Calculated properties

formula & system & theory & remark & result \\
\hline
CHCHCCHCHCHCCH + O → CHCHCCHCHCHCC + OH reaction with all species adsorbed on Rh(100) & - & harmonic transition-state theory on RPBE//rev-vdW-DF2 & - & base-10 logarithm of the per-site forward rate constant in s⁻¹ at 200 °C and unit coverages 0.4; base-10 logarithm of the per-site forward rate constant in s⁻¹ at 300 °C and unit coverages 2.6; base-10 logarithm of the per-site forward rate constant in s⁻¹ at 400 °C and unit coverages 4.1; common logarithm of the rate constant of the back reaction in s⁻¹ per site, at 300 °C and unit coverages 3.6 \\
*CoCl → *Co + *Cl on the mixed Co/Si-terminated CoSi₂(110) surface & - & harmonic transition-state theory on optB88-vdW//rev-vdW-DF2 & the same calculation in rev-vdW-DF2 missed its lab check on barriers & log10 of the forward rate constant in s⁻¹ at 200 °C 12.3; log10 of the forward rate constant in s⁻¹ at 300 °C 12.3; log10 of the forward rate constant in s⁻¹ at 400 °C 12.3; common logarithm of the rate constant of the back reaction in s⁻¹ per site, at 300 °C and unit coverages 8.1 \\
reaction Ni(dmap)2* → Ni(dmap)* + dmap* on Al/Ni-terminated NiAl(110) precovered with 12.2 Al per nm² & 1.64 nm² cell, dmap: 1-dimethylamino-2-propoxide & harmonic transition-state theory on rev-vdW-DF2 & this method missed its lab check on clean surfaces' barriers; the saddle is mainly another motion than the bond's breaking; may be too fast, as any rise to the separated fragments isn't counted; DFT didn't follow the whole path; further bonds break past the saddle & log10 of the forward rate constant in s⁻¹ at 200 °C 11.8; log10 of the forward rate constant in s⁻¹ at 300 °C 12.0; log10 of the forward rate constant in s⁻¹ at 400 °C 12.1; reactive sticking coefficient at 300 °C (log10) 0.0 \\
MoI₄* dissociation into MoI₃* and I* on the Si-terminated (112) surface of tetragonal MoSi₂ with 7.3 preadsorbed H atoms per nm² & cell cross-section 1.24 nm^2 & harmonic transition-state theory on RPBE//rev-vdW-DF2 & the surface itself rearranges; the layer rearranges into a higher form than its reference, and a lower one may exist; it may split as it lands; may be too fast, as any rise to the separated fragments isn't counted & log10 of the forward rate constant in s⁻¹ at 200 °C 10.7; log10 of the forward rate constant in s⁻¹ at 300 °C 11.0; log10 of the forward rate constant in s⁻¹ at 400 °C 11.2 \\
SiH₃N(CH₃)₂* → N(CH₃)₂* + SiH₃* on Si-precovered (14.4 nm⁻²) Ru/Si-terminated CsCl-type RuSi(110) & cell cross-section 0.97 nm^2 & harmonic transition-state theory on optB88-vdW//rev-vdW-DF2 & the same calculation in rev-vdW-DF2 missed its lab check on clean surfaces' barriers & log10 of the forward rate constant in s⁻¹ at 200 °C 6.1; log10 of the forward rate constant in s⁻¹ at 300 °C 7.1; log10 of the forward rate constant in s⁻¹ at 400 °C 7.8; reactive sticking coefficient at 300 °C (log10) -4.5 \\
reaction Cu(acac)2* → Cu(CH3C(O)CHC(CH2)O)(acac)* + H* on Al-terminated θ-CuAl2(001) & acac: acetylacetonate & harmonic transition-state theory on RPBE//rev-vdW-DF2 & the surface itself rearranges; it probably has a faster way to split & log10 of the forward rate constant in s⁻¹ at 200 °C 5.7; log10 of the forward rate constant in s⁻¹ at 300 °C 7.1; log10 of the forward rate constant in s⁻¹ at 400 °C 8.0 \\
reaction AlH(EtCp)* → Al(EtCp)* + H* on Al/Co-terminated CoAl(110) & - & harmonic transition-state theory on RPBE//rev-vdW-DF2 & an adsorbate's ring lies on the surface, and has nearly left its metal & log10 of the forward rate constant in s⁻¹ at 200 °C 12.8; log10 of the forward rate constant in s⁻¹ at 300 °C 12.8; log10 of the forward rate constant in s⁻¹ at 400 °C 12.9 \\
Al(acac)(CH₃)₂* dissociating to Al(acac)(CH₃)* + CH₃* at Pt(111) & acac: acetylacetonate & harmonic transition-state theory on optB88-vdW//rev-vdW-DF2 & the same calculation in rev-vdW-DF2 missed its lab check on barriers; a bond is so stretched that an adsorbate may be little more than its pieces & log10 of the forward rate constant in s⁻¹ at 200 °C 11.1; log10 of the forward rate constant in s⁻¹ at 300 °C 11.6; log10 of the forward rate constant in s⁻¹ at 400 °C 11.9 \\
the reaction Ru(chd)(CO)3* → Ru(cyclo[CH2CHCHCHCHCH])(CO)3* + H* on Al-terminated RuAl(100) precovered with 14.9 Al per nm² & 1.61 nm² cell, chd: 1,3-cyclohexadiene & harmonic transition-state theory on r²SCAN+rVV10//rev-vdW-DF2 & the same calculation in rev-vdW-DF2 missed its lab check on clean surfaces' barriers; the surface itself rearranges; the layer is metastable; may be too fast, as any rise to the separated fragments isn't counted & log10 of the forward rate constant in s⁻¹ at 200 °C -3.4; log10 of the forward rate constant in s⁻¹ at 300 °C -0.4; log10 of the forward rate constant in s⁻¹ at 400 °C 1.7 \\
dissociation of adsorbed AlH(CH₃) into adsorbed AlH and CH₃ on the Al-terminated Ni₂Al₃(101̄1) surface & - & harmonic transition-state theory on rev-vdW-DF2 & this method missed its lab check on barriers & log10 of the forward rate constant in s⁻¹ at 200 °C 6.3; log10 of the forward rate constant in s⁻¹ at 300 °C 7.3; log10 of the forward rate constant in s⁻¹ at 400 °C 8.0; common logarithm of the rate constant of the back reaction in s⁻¹ per site, at 300 °C and unit coverages 6.4 \\
the reaction Al(CH3CH(CH2)CH3)* → Al* + CH3CH(CH2)CH3* on Al-terminated D023-ZrAl3(110) & - & harmonic transition-state theory on RPBE//rev-vdW-DF2 & - & log10 of the forward rate constant in s⁻¹ at 200 °C 3.8; log10 of the forward rate constant in s⁻¹ at 300 °C 5.3; log10 of the forward rate constant in s⁻¹ at 400 °C 6.4; common logarithm of the rate constant of the back reaction in s⁻¹ per site, at 300 °C and unit coverages 5.9 \\
step Ir(CH₂CHCH₂)(CO)₃* + O* → Ir(CO)₃* + CH₂CH(CH₂)O* on Ir(111) with a preadsorbed O coverage of 7.4 nm⁻² & cell cross-section 1.61 nm^2 & harmonic transition-state theory on RPBE//rev-vdW-DF2 & a ligand is bound by another atom than usual; an adsorbed state may be short-lived; the barrier may be far too high, as the path may not begin at the reactant's lowest pose; a lower path, on which other bonds change too, may exist; the barrier may be too low, as DFT didn't follow the whole path; a lower path may have been missed; may be too fast, as any rise to the separated fragments isn't counted & base-10 logarithm of the per-site forward rate constant in s⁻¹ at 200 °C and unit coverages -16.6; base-10 logarithm of the per-site forward rate constant in s⁻¹ at 300 °C and unit coverages -11.2; base-10 logarithm of the per-site forward rate constant in s⁻¹ at 400 °C and unit coverages -7.3 \\
reaction Ni(Me-amd)2* → Ni(CH3NC(CH3)NCH2)(Me-amd)* + H* on Ni/Si-terminated NiSi(111) precovered with 2.6 N(CH3)2 per nm² & 1.54 nm² cell, Me-amd: N,N'-dimethylacetamidinate & harmonic transition-state theory on r²SCAN+rVV10//rev-vdW-DF2 & the same calculation in rev-vdW-DF2 missed its lab check on clean surfaces' barriers; the surface itself rearranges; a bond is so stretched that an adsorbate may be little more than its pieces; the layer rearranges into a higher form than its reference, and a lower one may exist; only an estimate, as no saddle converged; may be too fast, as any rise to the separated fragments isn't counted & log10 of the forward rate constant in s⁻¹ at 200 °C 0.4; log10 of the forward rate constant in s⁻¹ at 300 °C 2.7; log10 of the forward rate constant in s⁻¹ at 400 °C 4.2 \\
surface reaction SiH₂Cl₂* → SiH₂Cl* + Cl* on nickel-terminated δ-Ni₂Si(100) (axes b < a < c) precovered with 13.4 silicon atoms/nm² & cell cross-section 1.05 nm^2 & harmonic transition-state theory on r²SCAN+rVV10//rev-vdW-DF2 & the same calculation in rev-vdW-DF2 missed its lab check on clean surfaces' barriers; the surface itself rearranges & log10 of the forward rate constant in s⁻¹ at 200 °C 8.6; log10 of the forward rate constant in s⁻¹ at 300 °C 9.2; log10 of the forward rate constant in s⁻¹ at 400 °C 9.6; common logarithm of the rate constant of the back reaction in s⁻¹ per site, at 300 °C and unit coverages -6.6; reactive sticking coefficient at 300 °C (log10) -3.1 \\
surface reaction Al(CH₃)₂(ads) + CoCl₂(ads) → Al(CH₃)₂Cl(ads) + CoCl(ads) on Co(0001) & - & harmonic transition-state theory on rev-vdW-DF2 & this method missed its lab check on barriers; the path may rise further; only an estimate, as no saddle converged; a reactant or product has no intact minimum; further bonds break past the saddle & base-10 logarithm of the per-site forward rate constant in s⁻¹ at 200 °C and unit coverages 9.7; base-10 logarithm of the per-site forward rate constant in s⁻¹ at 300 °C and unit coverages 10.2; base-10 logarithm of the per-site forward rate constant in s⁻¹ at 400 °C and unit coverages 10.5 \\
reaction SiCl₄* → SiCl₃* + Cl* on Si-terminated IrSi(011) (axes b < a < c) precovered with 10.2 P per nm² & cell cross-section 1.57 nm^2 & harmonic transition-state theory on RPBE//rev-vdW-DF2 & DFT didn't follow the whole path; the reactant is unbound in this method, so this means little & log10 of the forward rate constant in s⁻¹ at 200 °C 0.5; log10 of the forward rate constant in s⁻¹ at 300 °C 2.5; log10 of the forward rate constant in s⁻¹ at 400 °C 4.0 \\